The (001) surface of Bi₂TiO₅ [Pnma, no. 62] (Bi termination above O and O) was studied in DFT (r2SCAN), where its isotropic part of the surface stress tensor (positive for tension) equals 0.2 N/m. Within hybrid DFT (HSE06), Fe on Zn's site in CdZnSi2P4 [I-4] is found to have a (+1/0) defect level above the top of the valence band of 0.07 eV, a (+1/0) defect level below the bottom of the conduction band of 2.06 eV, a (0/−1) defect level above the top of the valence band of 1.77 eV and a (0/−1) defect level below the bottom of the conduction band of 0.36 eV. Within hybrid DFT (HSE06), the (Ti(Si)–P(Si)) defect complex in beta-Si₃N₄ is found to have a metastable (0/−1) defect level above the top of the valence band of 4.63 eV, a metastable (0/−1) defect level below the bottom of the conduction band of 1.15 eV, a metastable (−1/−2) defect level above the top of the valence band of 4.15 eV and a metastable (−1/−2) defect level below the bottom of the conduction band of 1.63 eV. The Sm(Cd) defect in ordered CdTe₀.₅Se₀.₅ [I4̄2d, no. 122] (Δμ at the growth limit of lowest defect ΔHf) was studied in r2SCAN+rVV10 with HSE06 band edges, where its formation energy E_f of the defect with charge +1 for a Fermi level at the top of the valence band equals 0.31 eV and its formation energy E_f of the defect with charge 0 for a Fermi level at the top of the valence band equals 1.76 eV.